Simulation summary

We ran r²SCAN on orthorhombic In1 K1 Se4 Ta1 Tl1 (space group I222, #23) (remark: doubtful) and found that its orientationally averaged effective hole mass (harmonic average) is 0.936 m0.

We ran PET-MAD-S 1.6 (machine-learned potential) on trigonal LiInS2 (lithium indium sulfide) (space group P3m1, #156) and found that its elastic constant C44 is 7.24 GPa and its ν (Hill average) is 0.358.

When tetragonal NbW5V2 intermetallic (space group I4/mmm, #139) is calculated with r²SCAN, the density of states within about 0.2 eV of the Fermi energy is 0.527 states/eV per atom.

When tetragonal HfRu2Si2 (hafnium ruthenium silicide) (space group I4/mmm, #139) is calculated with GGA-PBEsol (remark: without LO-TO splitting), the ω_max(Γ) is 520 cm^-1.